MgLaPtGe₂ (I4̄m2), neutral La-on-Mg antisite defect (La_Mg), 25-atom cell, μi = μi(pure element) | SevenNet-0 (machine-learned potential) | formation enthalpy 0.72 eV